We ran r2SCAN+rVV10 on orthorhombic TlYMnSe3 (thallium yttrium manganese selenide) [Cmcm] and found that its distance to the next valence band of its spin is 0.15 eV. We ran r2SCAN+U+rVV10 on monoclinic V3BrCl7 [Cm] and found that its volume is 23.4 Å³ per atom. We ran r2SCAN+U on monoclinic K2MnVCl6 (potassium manganese vanadium chloride) [P21/c] and found that its net magnetic moment is 0.80 μB per atom. When cubic intermetallic VRuRhGa [F-43m] is calculated with r2SCAN, the absorption of a small sphere in water (400 to 700 nm) is 7.3 μm²/μm³ and the absorption of a small sphere in water (700 to 1350 nm) is 2.6 μm²/μm³. We ran r2SCAN on orthorhombic intermetallic ScRhIn2 [Cmcm] and found that its interband ε2 (0.5 eV) is 47, its interband ε2 (0.75 eV) is 22, its interband ε2 (1 eV) is 15, its interband ε2 (1.25 eV) is 18, its interband ε2 (1.5 eV) is 21 and its interband ε2 (2 eV) is 23. We ran r2SCAN+rVV10 on monoclinic RuSe2 (ruthenium selenide) [C2/m] and found that its mean electron effective mass is 1.80 electron masses. When orthorhombic CsPbInF6 (cesium lead indium fluoride) [Imma] is calculated with r2SCAN, the nearest neighbours (In–F) is 2.06 Å, the nearest neighbours (Pb–F) is 2.39 Å and the nearest neighbours (Cs–F) is 3.09 Å. We ran r2SCAN+rVV10 on monoclinic Au2SbS2 [C2/m] and found that its elastic constant (C44) is 6.1 GPa, its elastic constant (C55) is 14.0 GPa, its elastic constant (C66) is 5.5 GPa, its elastic constant (C15) is -0.9 GPa, its elastic constant (C25) is -5.2 GPa and its elastic constant (C35) is -1.9 GPa.